Simulation summary

According to hybrid DFT (HSE06), RhPt₂Sn (P4/mmm, no. 123) (-2.4% [110] uniaxial strain) has a calculated band gap of 0.00 eV.